Calculated properties

r²SCAN-D4/SMD//B3LYP-D4 gives combined attack by HF(aq) and H3O⁺(aq) on the SiON model cluster Si(OH)3-OSi(NH2)3 with rupture of the Si–O bond (3 additional explicit water molecules, 1 M preassociated etchant, associative pathway) (remark: this method missed its lab check) a G(reactant complex) − G(separated reactants) at 25 °C of -39.7 kJ/mol, a Gibbs free energy of the first transition state (Si-F bond formation) relative to the separated reactants at 25 °C of -4.9 kJ/mol, a ΔG(INT) vs. separated reactants (adduct, 25 °C) of -35.3 kJ/mol, a free energy of the second transition state (Si–O bond breaking and hydrogen transfer) with respect to the isolated reactants at 25 °C of -14.5 kJ/mol and a free energy of the product complex with respect to the isolated reactants at 25 °C of -47.3 kJ/mol.

LC-ωPBE-D3(BJ)/SMD//B3LYP-D4 predicts that the acetic-acid-assisted wet-etch step in which water cleaves the Si-O bond of Si(OSiH3)3-OH, a cluster representing SiO2 (associative attack at 1 molar etchant, with 3 more water molecules included explicitly) (remark: this method missed its lab check) has a G(reactant complex) − G(separated reactants) at 25 °C of 7.5 kJ/mol, a Gibbs free energy of the first transition state (Si-O bond formation) relative to the separated reactants at 25 °C of 56.6 kJ/mol, a ΔG(INT) vs. separated reactants (adduct, 25 °C) of 51.5 kJ/mol, a Gibbs free energy of TS2 (Si–O bond cleavage with 2 H transfers) relative to the separated reactants at 25 °C of 67.1 kJ/mol and a free energy of the product complex with respect to the isolated reactants at 25 °C of 17.0 kJ/mol.

r²SCAN-D4/SMD//B3LYP-D4 gives Si–N bond cleavage in Si(CH3)2(NH2)-NHSiH3 (SiCN cluster model) by two HF molecules in aqueous solution (3 additional explicit water molecules, 1 M preassociated etchant, associative pathway) (remark: this method missed its lab check) a G(reactant complex) − G(separated reactants) at 25 °C of -25.4 kJ/mol, a G(TS1) − G(separated reactants) for Si–F bond formation with H transfer at 25 °C of 11.5 kJ/mol, a relative free energy ΔG of the adduct IM1 at 25 °C (separated reactants taken as zero) of -32.4 kJ/mol, a Gibbs energy ΔG at 25 °C of transition state 2 (2 hydrogen transfers) referenced to infinitely separated reactants of -19.9 kJ/mol, a Gibbs free energy of the second intermediate (adduct) relative to the separated reactants at 25 °C of -40.6 kJ/mol and a ΔG(TS3, Si–N cleavage) vs. separated reactants at 25 °C of -12.8 kJ/mol.

ωB97M-V/SMD//B3LYP-D4 predicts that the cleavage of the Ge–Ge bond in the Ge cluster model GeH2(OH)-GeH3 by aqueous NH2O⁻ (associative attack at 1 molar etchant, with 3 more water molecules included explicitly) (remark: this method missed its lab check) has a G(reactant complex) − G(separated reactants) at 25 °C of 7.8 kJ/mol, a relative free energy ΔG of the adduct IM1 at 25 °C (separated reactants taken as zero) of 6.6 kJ/mol, a ΔG_TS2 (Ge-Ge breaking, T = 25 °C, relative to the free reactants) of 59.9 kJ/mol, a second-intermediate free energy referenced to the free reactants (bond broken, entering group bonded to the centre, 25 °C) of 44.4 kJ/mol, a free energy of the third activated complex (H transfer) relative to the sum of the individual reactant free energies at 25 °C of 75.8 kJ/mol and a free energy of the product complex with respect to the isolated reactants at 25 °C of 5.5 kJ/mol.